First-principles data

With HSE06-D3//r2SCAN+rVV10, we obtain for SiCl4 adsorbed on bare GaAs(110) (coverage 0.74 per nm², intact) (remark: the same calculation in r2SCAN+rVV10 missed its lab check; at best metastable, as a reacted form is lower in r2SCAN+rVV10) an electronic adsorption energy ΔE_ads, exothermic negative of -0.67 eV. Calculations on the reaction O-H* + Ru(C6H6)(chd) → O-Ru(chd)(C6H6·H)* (Ru(C6H6)(chd) = (benzene)(1,3-cyclohexadiene)ruthenium) on a-SiO2 (4.1 OH/nm²) (A = 1.45 nm², P = 10 Pa) with transition-state theory on rev-vdW-DF2//r2SCAN+rVV10 (remark: this method missed its lab check on sticking probabilities; a lower path may exist; one patch of a glass that a learned potential made; the slab has a lower form; with estimated vibrations) yield a log k (base 10, k in s⁻¹) for the surface reaction from the adsorbed state at 250 °C of -3.3.